DFT results

- layer-doped Pca21 ZrO₂ (Al cation fraction 12.5%, adjacent cation planes parallel to the ab plane filled in succession, charge compensated by vacancies on 3.12% of the O sublattice), no applied stress or strain, modeled with a Zr₂₈Al₄O₆₂ cell: HSE06 hybrid DFT (remark: not checked against measurements; the polar phase is strongly distorted; uncertain, as one strain is very soft) B_VRH 140 GPa, G_VRH 45 GPa
- Pr-substituted m-phase ZrO₂ (P21/c) with a Pr cation fraction of 18.8% and a compensating O-vacancy fraction of 4.69%, relaxed lattice parameters and positions (zero stress), one Zr₂₆Pr₆O₆₁ SQS, no configurational averaging: r²SCAN+rVV10 (remark: not checked against measurements) B_VRH 152 GPa, G_VRH 72 GPa